DFT results

When the reaction O-H* + AlMe2Cl → O-AlMeCl* + CH4 (first ligand exchange) on α-cristobalite SiO₂(101) terminated by 4.9 non-geminal single silanol groups per nm² (1.63 nm² supercell) is calculated with ωB97M-V//r2SCAN+rVV10 (remark: r2SCAN+rVV10 missed its lab check on barriers), the energy barrier measured from the adsorbed state is 0.83 eV, the ΔETS with reactants at infinite separation as reference is -0.58 eV and the barrier for the back reaction of the adsorbed products is 2.36 eV.

When the etch step Cl2(g) → Cl (on its neighbour Si) + Cl (on the site's own Si), with the surface's Si-Si (the named bond) parted (the first reaction of Cl2 near the Si-Si dimer bond of (*Si)2(*SiH)SiH) on Si(100)-(2×1):H with one H on each dimer atom (1.18 nm² supercell) is calculated with rev-vdW-DF2//r2SCAN+rVV10 (remark: r2SCAN+rVV10 missed its lab check on barriers; another bond may react more easily), the energy barrier from the adsorbed state is 0.18 eV, the saddle-point energy relative to the separated reactants is -0.02 eV, the reverse reaction barrier is 3.22 eV and the effective activation energy Ea,eff (largest uphill climb from any state to a later one) is 0.18 eV.

We ran r2SCAN+rVV10 on the etch step (*Ge)2(*SiH)GeH + Br(g) → (*Ge)2(*SiH)Ge• + HBr(g) (Br• taking H) on (100) surface of Si₀.₅Ge₀.₅ in the 2×1 reconstruction with one H at each end of every dimer (cell area 1.22 nm²) (remark: this method missed its lab check on barriers; no saddle was found; one random arrangement of the alloy; semilocal DFT tends to lower or remove radicals' barriers) and found that its reaction barrier relative to the initial structure of the pathway is 0.00 eV and its overall energy barrier (largest increase from any state to a subsequent one, including desorption) is 0.28 eV.

We ran optB88-vdW//r2SCAN+rVV10 on the reaction N-H* + Ru(EtCp)(NC4H4) → N-Ru(EtCp)* + pyrrole (Ru(EtCp)(NC4H4) = (ethylcyclopentadienyl)(pyrrolyl)ruthenium) on NH₂/NH₃-terminated AlN(0001), with NH₂ on 3/4 and NH₃ on 1/4 of the topmost Al atoms (surface cell area 1.00 nm²) (remark: r2SCAN+rVV10 missed its lab check on barriers; a higher saddle may lie on the way; other bonds change too; the polar slab has an unscreened field) and found that its reaction barrier from the adsorbed state is 2.06 eV and its ΔE‡ relative to the separated reactants is 1.10 eV.